Computed values

[r2SCAN+U+rVV10] Ca2Cu(PO4)2 in C2/m: theoretical density = 3.37 g/cc, formation energy ΔEcp relative to the most competing phases = 13 meV atom⁻¹
[r2SCAN+rVV10] orthorhombic Tl₂AlF₅·H₂O in Cmcm, #63, treated as non-magnetic: theoretical density = 6.21 g/cc, cohesive energy of the solid = 4.29 eV atom⁻¹
[r²SCAN] monoclinic Ba₂In₃Pd in Cm, #8: theoretical density = 6.47 g/cc, formation energy ΔEcp relative to the most competing phases = 37 meV atom⁻¹, cohesive energy of the solid = 3.20 eV atom⁻¹, DOS at EF = 0.28 per eV per atom
[r²SCAN] LiCaSb in Pnma: theoretical density = 3.80 g/cc, formation energy ΔEcp relative to the most competing phases = -85 meV atom⁻¹, cohesive energy of the solid = 3.18 eV atom⁻¹